CoNiGe2 [Pmc21], +0.75% biaxial strain in the (100) plane by PET-OMat-S (machine-learned potential) => V/N 13.5 A^3/atom